First-principles data

| compound | space group | system | theory | remark | result |
|---|---|---|---|---|---|
| NiAs-type BiNi | P63/mmc | - | PBE | - | resistivity times mean free path, ρλ (in the basal plane) 8.081 10⁻¹⁶ Ω m²; resistivity times mean free path, ρλ (along c) 11.07 10⁻¹⁶ Ω m² |
| Al3AsSb2 | Imm2 | - | PET-OMat-S (machine-learned potential) | without LO-TO splitting | highest zone-center phonon 333 cm⁻¹ |
| GeSiO₃ | Pm3̄m, #221 | - | PBEsol | - | volume 9.2 Å³ per atom |
| GeSi₇ | P4̄3m, #215 | -0.75% equibiaxial strain in (001) | GFN1-xTB (tight binding) | - | energy relative to the unstrained cell 1.026 meV/atom; mean in-plane stress, positive in tension -0.993 GPa |